Simulation summary

Compound & Symmetry & Functional & Result & measured \\
\hline
silver tantalum oxide AgTaO₃ & No. 47 & r²SCAN & computed smallest direct gap 2.36 eV & - \\
CsBOS & No. 36 & r2SCAN+rVV10 & computed smallest direct gap 2.92 eV & - \\
tungsten oxide WO₃ & No. 9 & HSE & computed smallest direct gap 4.65 eV; density ρ 5.74 g/cm3 & WO3 (P21/c): smallest direct gap = 3.5 eV (direct optical gap, photoelectrochemical), density = 7.16 g/cm³ \\
CeAc₂O₄F₂ & No. 164 & HSE & computed smallest direct gap 3.56 eV & - \\